DFT-r2SCAN gives Co2 La3 Lu1 Sn5 [Cm] a mean density of states in a window of roughly ±0.4 eV centred on E_F of 0.702 states/eV per atom and an alloy formation enthalpy from the C2/m parent compounds Lu₄Co₂Sn₅ and La₄Co₂Sn₅ of 22.79 meV/atom.
r2SCAN+rVV10 predicts that Co2 Sc2 Zr3 [P1̄] has a mean density of states in a window of roughly ±0.4 eV centred on E_F of 1.079 states/eV per atom.
DFT (LDA) predicts that a neutral In-on-Au antisite (site 2 of 3) in Au5In [P2/m] (36-atom cell) has a mean density of states in a window of roughly ±0.4 eV centred on E_F of 0.293 states/eV per atom.
DFT-HSE06 predicts that TiIrSi [P31m] (remark: doubtful: the average over energy may be far from the value at the Fermi level itself, and can even change the other way) has a mean density of states in a window of roughly ±0.4 eV centred on E_F of 0.354 states/eV per atom.
DFT-PBEsol gives a copper substitutional on gold in Au1 Pd2 Se3 [P3̄m1] (1 out of 6) a mean density of states in a window of roughly ±0.4 eV centred on E_F of 0.380 states/eV per atom.
DFT-PBEsol predicts that ordered MgSe₀.₅S₂.₅ [C2/c] has a mean density of states in a window of roughly ±0.4 eV centred on E_F of 0.369 states/eV per atom.
DFT-r2SCAN predicts that Ir2Ni10CuAu3 [Pmmm] has a mean density of states in a window of roughly ±0.4 eV centred on E_F of 1.062 states/eV per atom.
r2SCAN+SOC predicts that a neutral As vacancy in Zr4Sb2AsP [P-3m1] (32-atom cell) has a mean density of states in a window of roughly ±0.4 eV centred on E_F of 0.454 states/eV per atom.